| formula | symmetry | theory | shear modulus [GPa] | Young's modulus [GPa] |
|---|---|---|---|---|
| TmAgSe$_{2}$ | P2$_{1}$2$_{1}$2$_{1}$ | DFT-r2SCAN | 25 | 67 |
| Ba2YAg5S6 | C2/m | DFT-r2SCAN | 23 | 62 |
| CaCoIO6 | P312 | DFT-r2SCAN | 63 | 161 |
| alpha-BiFeO$_{3}$ | - | r²SCAN+U | 45 | 118 |
| Hf$_{2}$AsTe$_{2}$ | R-3m | DFT-r2SCAN | 21 | 51 |
| Mg5Pd2In4 | P21/c | DFT-r2SCAN | 27 | 70 |
| Sc4SbTe4 | C2/m | DFT-r2SCAN | 33 | 81 |
| TiNb$_{5}$ | Cmmm | DFT-r2SCAN | 30 | 86 |
| Zn$_{2}$BeO$_{3}$ | Imm2 | r²SCAN+rVV10 | 64 | 172 |
| ZrGeO4 | I41/a | r²SCAN+rVV10 | 100 | 262 |
| Na3NdBr6 | R3 | r²SCAN+rVV10 | 8 | 21 |
| ScPd2In2 | P-3m1 | DFT-r2SCAN | 44 | 117 |
| Pd$_{5}$SnTe$_{2}$ | Pbam | DFT-r2SCAN | 9 | 26 |
| BaSrPb2O6 | Fm-3m | DFT-r2SCAN | 71 | 178 |
| MoAl12 | Im-3 | DFT-r2SCAN | 65 | 158 |
| ErBiO$_{3}$ | R3c | DFT-r2SCAN | 29 | 75 |
| Cd$_{2}$GeO$_{4}$ | R-3 | DFT-r2SCAN | 15 | 40 |
| La$_{6}$CoHg$_{2}$ | Amm2 | DFT-r2SCAN | 14 | 39 |
| K$_{2}$Dy$_{4}$Cu$_{4}$S$_{9}$ | C2/m | r²SCAN+rVV10 | 38 | 95 |
| MgRh$_{2}$Sn | Fm-3m | DFT-r2SCAN | 66 | 175 |
| ErCoC | P4$_{2}$/mmc | DFT-PBEsol | 66 | 173 |
| Ru$_{2}$Zn$_{3}$Sn$_{2}$ | Pnma | r²SCAN+rVV10 | 70 | 180 |
| Nb$_{2}$BN | Cmcm | DFT-r2SCAN | 188 | 467 |
| Ta2NbC3 | Immm | DFT-r2SCAN | 227 | 555 |
| CaC2O4 | Pmna | DFT-r2SCAN | 12 | 34 |
| monoclinic SrNb$_{2}$O$_{6}$ | - | DFT-r2SCAN | 62 | 159 |
| Sc3In2Te6 | C2/m | r²SCAN+rVV10 | 23 | 58 |
| CdAsP | C2 | r²SCAN+rVV10 | 25 | 65 |
| Pd$_{6}$Ag$_{5}$Ga | Immm | DFT-r2SCAN | 29 | 82 |
| Pb2O3 | P21/c | DFT-PBEsol | 36 | 93 |
| ZrIrSn | P-62m | DFT-r2SCAN | 69 | 183 |
| Ra$_{3}$Co(CN)$_{3}$ | P6$_{3}$/m | DFT-r2SCAN | 23 | 59 |